[DFT (r2SCAN)] K₂Ca₂IrO₆ [No. 12]: volume = 15.9 Å³/atom
[r2SCAN+rVV10 shifted to the HSE06 gap] C₁₃H₁₂N₂O₅ [No. 2]: calculated onset above band gap = 0.00 eV, onset of direct absorption at 10 per μm = 2.35 eV, direct absorption at 589 nm = 0.00 per μm, efficiency of an ideal solar cell 0.5 μm thick by direct absorption = 12.1 %
[r2SCAN+U] Fr3Ce(PO4)2 [P-3m1]: mean Bader basin volume (Fr) = 36.8 Å³, mean Bader basin volume (Ce) = 18.4 Å³, mean Bader basin volume (P) = 2.8 Å³, mean Bader basin volume (O) = 17.1 Å³
[r2SCAN+U shifted to the HSE06 gap] Mn3Cr3O8 [C2/m]: refractive index at 589 nm (at 22° from a) = 2.13, refractive index at 589 nm (along b) = 2.18, refractive index at 589 nm (at 12° from c) = 2.21
[DFT (r2SCAN)] LaPt₄GaAl₂ [No. 166]: mean Bader basin volume (La) = 21.4 Å³, mean Bader basin volume (Pt) = 24.7 Å³, mean Bader basin volume (Ga) = 9.8 Å³, mean Bader basin volume (Al) = 6.3 Å³
[r2SCAN+rVV10] Th₃Bi₂N₂ [No. 12]: electrons per atom (filled shells, Bi 6p) = 3.6, band centre from the Fermi level (filled shells, Bi 6p) = -2.09 eV, electrons per atom (filled shells, N 2p) = 3.8, band centre from the Fermi level (filled shells, N 2p) = -3.64 eV
[r2SCAN+rVV10] MnPdTe₆ [No. 148]: electrons per atom (filled shells, Te 5p) = 4.1, band centre from the Fermi level (filled shells, Te 5p) = -3.20 eV
[r2SCAN + spin-orbit coupling] LaBi₃V₄O₁₆ [No. 21]: valence spin splitting = 3 meV, conduction spin splitting = 38 meV
[DFT (r2SCAN)] Sr₂Au₂Al₃ [No. 12]: bulk modulus = 63 GPa
[DFT (r2SCAN)] Ti3Sn [Cmcm]: largest spin moment within a sphere = 0.91 μB
[DFT (r2SCAN)] Co₄B₃ [No. 62]: magnetisation = 0.65 T, spin polarisation at Fermi level = -69 %
[r2SCAN+rVV10] Pb₅InBr₁₁ [No. 12]: field gradient Vzz (In) = -0.96 ×10²¹ V/m², field gradient's asymmetry (In) = 0.92, quadrupole coupling size (In) = 17.9 MHz, highest NQR line (In) = 2.76 MHz
[r2SCAN+rVV10] kermesite (Sb₂OS₂): hole density of states mass = 2.3 m_e, effective density of valence states at 300 K = 8.8e+19 per cm³, distance to the next valence band = 0.18 eV
[r2SCAN+U] Ba₂AlCr₂F₁₁ [No. 145]: net magnetic moment = 0.00 μB/atom
[DFT (r2SCAN)] Au₆SnSb [No. 139]: mean Bader charge (Au) = -0.25 e, mean Bader charge (Sn) = 0.88 e, mean Bader charge (Sb) = 0.62 e
[DFT (r2SCAN)] NpPtGa₅ [No. 123]: sizes of spin moments (with spin-orbit coupling, Np) = 3.23 μB
[DFT (r2SCAN)] CaCu6Ga6 [Immm]: volume = 14.4 Å³/atom
[DFT (r2SCAN)] Cs4RbAu2H [C2/m]: interband ε2 (3 eV) = 1.2, interband ε2 (5 eV) = 2.4
[DFT (r2SCAN)] Ag₉InGa₂ [No. 123]: shear modulus = 20.2 GPa, Young's modulus = 56.7 GPa, Poisson ratio = 0.40, density = 9.73 g/cm³, hydrostatic bulk modulus = 94.8 GPa, universal anisotropy index = 4.8
[r2SCAN+rVV10 shifted to the HSE06 gap] TlP₂ [No. 14]: refractive index at long wavelengths = 3.68, electronic permittivity = 13.5, refractive index at 589 nm = 4.48, birefringence at long wavelengths = 0.350, birefringence at 589 nm = 0.556, onset of direct absorption at 1 per μm = 0.86 eV
[DFT (r2SCAN)] Ca₄GaSn [No. 15]: field gradient Vzz (Ga) = 8.79 ×10²¹ V/m², field gradient's asymmetry (Ga) = 0.53, quadrupole coupling size (Ga) = 36.3 MHz, highest NQR line (Ga) = 19.0 MHz, field gradient Vzz (Sn) = 13.6 ×10²¹ V/m², field gradient's asymmetry (Sn) = 0.33
[r2SCAN+rVV10] FrNaAg₂Po₂ [No. 164]: mean Bader basin volume (Fr) = 46.1 Å³, mean Bader basin volume (Na) = 9.4 Å³, mean Bader basin volume (Ag) = 26.2 Å³, mean Bader basin volume (Po) = 44.5 Å³
[DFT (r2SCAN)] W₂Cr₃Fe [No. 166]: field gradient Vzz (W) = 2.42 ×10²¹ V/m², field gradient's asymmetry (W) = 0.00, field gradient Vzz (Cr) = 2.07 ×10²¹ V/m², field gradient's asymmetry (Cr) = 0.64, quadrupole coupling size (Cr) = 7.51 MHz, highest NQR line (Cr) = 4.00 MHz
[DFT (r2SCAN)] HfNbMo4 [Cmmm] (remark: metallic, and in good metals electrons carry most of the heat): bulk over shear modulus = 2.17, longitudinal sound speed = 5.68 km/s, transverse sound speed = 3.03 km/s, mean sound speed = 3.39 km/s, Debye temperature = 394 K, minimum lattice thermal conductivity = 1.0 W/(m K)